Calculated properties

Compound; Symmetry; Case; Functional; Remark; Result
clean Ge(100)-p(2×2) buckled-dimer surface after addition of 3.1 HF per nm²; -; recoil ejection of GeF from the surface, 1.28 nm² cell, 0 K, one simulation of a 6.811 eV kick along the outward normal to the whole GeF unit, which is anchored by 3 Ge-Ge bonds and whose Ge sits 1.66 Å below the top atom; r2SCAN molecular dynamics; -; "GeF height at 143.8 fs relative to its initial position 3.50 Å; GeF height at 178.3 fs relative to its initial position 4.01 Å; GeF height at 215.8 fs relative to its initial position 4.51 Å"
AlAs; F-43m, No. 216; Si_As substitutional defect at a 30° Shockley partial with As core, Burgers vector 1/6⟨112⟩, line along ⟨110⟩, glide plane (111), core structure: glide set, with its core atoms paired along the line, one defect per 16.1 Å of line; r²SCAN; "this method missed its lab check in Si; includes the potential of a charged line, which depends on the cell"; defect–dislocation interaction energy at defect charge q = -1, with attraction counted as positive 0.90 eV